hydroxylated anatase TiO2(001), with 4.7 terminal OH per nm², Si atom (bonded to 3 H and N; one of 2 alike) of intact adsorbed trisilylamine, coverage 0.78 per nm²
functional: r²SCAN ΔSCF on r²SCAN+rVV10 geometries
remark: its lab check passed, but had no case like this; the real surface's full reconstruction is left out
BE(Si 2p3/2) relative to E<sub>vac</sub> of the surface prior to adsorption (single-line experimental calibration): 106.46 eV

α-cristobalite SiO<sub>2</sub>(101) slab with F coverage 4.9 nm⁻² and 0.6 nm⁻² of additional HF, recoil ejection of SiF(OH) from the surface, SiF(OH) launched as a whole along the outward normal, its Si having 2 bonds to surface O and lying 1.47 Å below the outermost atom, 1.63 nm² surface cell, T = 0 K
functional: r²SCAN
remark: on a coarse k-mesh that may miss the band edges
calculated band gap E<sub>g</sub> of the slab prior to recoil: 7.02 eV

Si0.5Ge0.5(100)-(2×1), with one H on each dimer atom, etch step (*Ge)(*Si)(*SiH)GeH + HCl(g) → (*Ge)(*Si)GeHCl + *SiH2 (HCl breaking the Ge-Si dimer bond), at the Ge that starts bonded to H at 1.54, Si at 2.40, Si at 2.46 and Ge at 2.44 Å, whose 2.46 Å bond breaks, 1.22 nm² cell
functional: rev-vdW-DF2//r²SCAN+rVV10
remark: not checked against measurements; one random arrangement of the alloy
adsorption energy E<sub>ads</sub> before reaction (negative = exothermic): -0.21 eV
ΔE<sub>rxn</sub> from isolated reactants to product: -0.68 eV

amorphous SnO2, reaction Sn-O + NH3 → Sn-NH2 + H-O of one molecule with one Sn-O bond, at one 2.07 Å bond picked as typical, with the attacked Sn bonded to 5 O, and the leaving O to 3 Sn at angles of 113° and 128° to the bond
functional: transition-state theory on r²SCAN+rVV10
remark: not checked against measurements; a learned potential made the glass; other bonds change too; may be several orders of magnitude too high; the search is unsure in glasses with a metal; the attacked bond doesn't fully break; includes a lasting rearrangement of the glass; no tunnelling or back reaction
common logarithm of the rate per bond in s⁻¹ at sorption equilibrium with 1 bar of gas at 25 °C: -46.5

reaction Ru(C6H6)(tmm)* → Ru(cyclo[CCHCHCHCHCH])(tmm)* + H* on Ru(0001) precovered with 7.5 NH per nm², 1.59 nm² cell, tmm: trimethylenemethane
functional: harmonic transition-state theory on RPBE//rev-vdW-DF2
remark: the layer has a lower arrangement that the search missed; the barrier may be too high, as the path starts above the reactants' lowest state; may be too fast, as any rise to the separated fragments isn't counted; the reactant is unbound in this method, so this means little
decadic logarithm of the forward rate coefficient in s⁻¹ at 200 °C: 10.5
decadic logarithm of the forward rate coefficient in s⁻¹ at 300 °C: 10.9
decadic logarithm of the forward rate coefficient in s⁻¹ at 400 °C: 11.3

single Hf atom on freestanding monolayer 1H-MoSe<sub>2</sub> with one Mo and its six coordinating Se atoms removed
functional: rev-vdW-DF2 on r²SCAN+rVV10 geometries
remark: not checked against measurements; the empty opening is metastable; a trap on the path costs more to leave; leaving the opening costs more
through-plane migration barrier across the sheet from the landing site: 0.21 eV

InMe3 adsorbed on β-Si3N4(0001) with 6.0 Si-H and 6.0 NH per nm², associative (non-dissociative) adsorption at 0.67 nm⁻²
functional: r²SCAN+rVV10
net Bader charge of the adsorbate: -0.05 e
adsorption-induced change in vacuum level, ΔE<sub>vac</sub>: 0.34 eV

an extra Be atom in amorphous TiB2, relaxed from the largest voids, mean over sites
functional: PBEsol on r²SCAN geometries
remark: not checked against measurements; a learned potential made the glass; the glass settled further at some sites
solution energy relative to bulk Be: -0.20 eV

a-In–Ga–Zn–O with cation ratio In:Ga:Zn = 3:1:1, O atom (bonded to 3 In and 1 Ga; 2.51 Å from the defect) at interstitial H (charge -1; as a hydroxyl; nearest metals Ga at 2.4 Å, Ga at 2.4 Å, In at 3.0 Å, In at 3.0 Å and Zn at 3.3 Å)
functional: HSE06 on r²SCAN geometries
remark: such values missed their lab check; a learned potential made the glass; metals trap two of the electrons, and in HSE06 such forms are almost never as stable as charge +1; includes a lasting rearrangement of the glass
electric quadrupole coupling constant C_Q of the O-17 nucleus: -2.84 MHz

180°-rotated stack of CdI<sub>2</sub>-type monolayer ZnBr<sub>2</sub> on monolayer PtSe<sub>2</sub> with AbC AcB registry, site letters run upward, cations lowercase and anions uppercase, layers constrained to equal in-plane lattice constants
functional: r²SCAN+rVV10
remark: not checked against measurements
vdW gap d<sub>vdW</sub> (atomic plane to atomic plane): 3.244 Å
potential step (top vacuum minus bottom vacuum): 213.8 mV
interlayer C-mode frequency (rigid-layer approximation): 13.0 cm^-1
LB mode frequency (rigid-layer approximation): 25.1 cm^-1
electron transfer between the layers (positive when the upper layer gains electrons): -5.67 ×10¹² cm⁻²

Mo solute at the fcc Ir Σ3 (111)[1-10] STGB (coherent twin), substitutional (Ir replaced), solute loading 3.12 atoms per nm²
functional: LAK + Landauer transport
remark: the same calculation in r2SCAN missed its lab check on pure metals' clean boundaries; may not be converged
change in specific resistance relative to the clean grain boundary: 0.185 fΩ m²
area-specific resistance: 0.284 fΩ m²
mean reflection coefficient for electrons: 34.5 %
Landauer–Büttiker conductance per unit area: 1.214 ×10¹⁵ S/m²

beta-gallium oxide, Ca<sub>Ga</sub>–Fe<sub>Ga</sub>, charge +1, spin 3/2, on the Ga site with 6 O at a mean 2.00 Å and the Ga site with 6 O at a mean 2.00 Å, about C1 symmetry, nucleus: Ga with 6 O at 1.91 to 2.11 Å, 3.06 Å from the atom with the most spin
functional: DD-PBE0 on HSE06 geometries
remark: the ground state is unsure
⁶⁹Ga nuclear quadrupole coupling eQV_zz/h: 14.2 MHz
spin density integrated over the atom's Voronoi cell: 0.002 electrons

amorphous In-Ga-Zn oxide (In:Ga:Zn = 1:2:1), In atom (with a share of the trapped electrons; neighbours O at 2.07, 2.14 and 2.18 Å; nearest metal In at 2.84 Å; 3.03 Å from the defect) at interstitial H (charge -1; as a hydroxyl; nearest metals Ga at 2.3 Å, Ga at 2.3 Å, Zn at 2.8 Å, Zn at 3.0 Å and In at 3.0 Å)
functional: HSE06 on r²SCAN geometries
remark: such values missed their lab check, which had only other elements; a learned potential made the glass; metals trap two of the electrons, and in HSE06 such forms are almost never as stable as charge +1; includes a lasting rearrangement of the glass
quadrupole coupling constant C_Q of ¹¹⁵In: -357 MHz
EFG asymmetry parameter η: 0.26

the gas-phase ion-pair formation e⁻ + Pt(OH)(acac) → Pt(acac)⁺ + OH⁻ + e⁻, acac: acetylacetonato
functional: ωB97M-V//ωB97X-D3(BJ)
remark: not checked against measurements
thermochemical reaction threshold ΔE(0 K): 8.90 eV

a-In–Ga–Zn–O with cation ratio In:Ga:Zn = 1:4:1, O atom (bonded to 3 Ga; 3.56 Å from the defect) at interstitial H (charge +1; as a hydroxyl; nearest metals Ga at 2.3 Å, Zn at 2.3 Å, Ga at 2.4 Å, Ga at 2.5 Å and In at 2.8 Å)
functional: LAK on r²SCAN geometries
remark: such values missed their lab check; a learned potential made the glass
electric quadrupole coupling constant C_Q of the O-17 nucleus: 5.88 MHz

cleavage of the Zr–O bond of the zirconium silicate cluster model Zr(OH)<sub>3</sub>-OSi(OH)<sub>3</sub> by HF<sub>2</sub>⁻ in water, explicit solvation by 3 further H2O, 1 mol dm⁻³ etchant, mechanism in which the metal first coordinates the new ligand
functional: ωB97M-V/C-PCM//B3LYP-D4
remark: this method missed its lab check; includes the metal's uptake of water; the metal may hold too few waters; forms with a further bridge, which can be much lower, were left out
Gibbs free energy of the first transition state (Zr-F bond formation) relative to the separated reactants at 25 °C: -40.2 kJ/mol
relative free energy of TS2 at 25 °C (Zr-F bond formation, separated reactants taken as zero): -79.2 kJ/mol

Mo$_{3}$Al intermetallic [Pm-3n, #223], Bi-on-Al substitution
functional: optB86b-vdW on r²SCAN geometries
remark: not checked against measurements
Bi impurity formation energy, referenced to bulk Bi and bulk Al: 2.82 eV

clean (-111) surface of monoclinic HfO<sub>2</sub>, ordered monolayer of the carboxylic acid C12H25NO2 (R-COOH → RCOO* + H*, R = 11-aminoundecyl, H* on a surface anion), 2.29 × 10¹⁴ molecules/cm², 1 per cell
functional: rev-vdW-DF2
remark: this kind of calculation missed its lab check; such tilts were far too large
tilt angle of the tails relative to the surface normal: 67 deg

rhodium aluminide (RhAl) [Pm-3m], Mg<sub>Al</sub>
functional: optB86b-vdW on r²SCAN geometries
remark: not checked against measurements
Mg impurity formation energy, referenced to bulk Mg and bulk Al: 0.47 eV

amorphous In-Ga-Zn oxide (In:Ga:Zn = 2:1:3), O atom (neighbours Ga at 1.84 Å (which has 4 O), Zn at 1.87 Å (4 O), In at 2.19 Å (6 O); 2.65 Å from the defect) at an O vacancy (charge +2; the missing O was bonded to 2 In and 1 Zn; nearest metals In at 2.3 Å, In at 2.5 Å, Zn at 2.8 Å, Ga at 2.9 Å and Ga at 3.0 Å), 1 eV broadening, energy scale calibrated to ZnO's measured peak
functional: r²SCAN with half a core hole
remark: not checked against measurements; a learned potential made the glass
O K-edge XANES peak height (absolute cross section, peak 1 of 3): 0.93 Mb
σ<sub>peak</sub> (O K-edge, 2nd of 3 peaks): 1.11 Mb
σ<sub>abs</sub> at the 3rd of 3 O K-edge peaks: 0.48 Mb

a-Ga-Zn-O (cation ratio Ga:Zn = 5:1), O atom (bonded to 3 Ga; 3.55 Å from the defect) at interstitial H (charge -1; as H on metal; nearest metals Ga at 1.7 Å, Ga at 1.8 Å, Ga at 2.8 Å, Ga at 3.0 Å and Ga at 3.6 Å)
functional: HSE06 on r²SCAN geometries
remark: such values missed their lab check; a learned potential made the glass; usually not the lowest form at this charge; includes a lasting rearrangement of the glass
electric quadrupole coupling constant C_Q of the O-17 nucleus: 3.61 MHz

fragmentation of adsorbed Si<sub>2</sub>Cl<sub>6</sub> into adsorbed SiCl<sub>2</sub>SiCl<sub>3</sub> and one chlorine adatom on the Si-terminated (112) face of tetragonal MoSi<sub>2</sub> with silicon predeposited at an areal density of 16.9 atoms/nm², periodic surface cell of 1.24 square nanometres
functional: rev-vdW-DF2
remark: this method missed its lab check on clean surfaces' barriers; the layer has a lower arrangement that the search missed; the surface itself rearranges; counts from the reactant's rearranged layer; DFT didn't follow the whole path; the clean surface's value is doubtful
transition-state destabilization relative to the clean surface, both energies referenced to the gas (positive = less stable): -0.17 eV

rock-salt magnesium oxide, Re<sub>Mg</sub>, charge +1, spin 1, about D4h symmetry, nucleus: Re with 6 O at 2.06 to 2.13 Å, part of the defect and with the most spin
functional: r²SCAN on HSE06 geometries
spin density integrated over the atom's Voronoi cell: 1.512 electrons

N on O's site in amorphous Ga-Zn oxide (Ga:Zn = 1:2), at an O site originally bonded to Ga at 1.86 Å, Ga at 1.88 Å, Zn at 1.96 Å
functional: DD-PBE0
remark: a learned potential made the glass; not checked against measurements, and a related check on crystals missed; a single hole may be bound too weakly; one site in one model
effective correlation energy U_eff: 0.49 eV